Computed values

## clean (110) surface of In0.5Ga0.5As, C atom (bonded to 2 H, C and S) of intact adsorbed EtSH, coverage 0.69 per nm²
r2SCAN on r2SCAN+rVV10 geometries results
remark: the alloy is an ordered stand-in
Bader charge of C (ground state): -0.04 e
Bader charge of C (with the core hole, counting its charge): -1.09 e
adsorbate's gain of Bader electrons with the core hole (which overstates the charge transfer): 0.27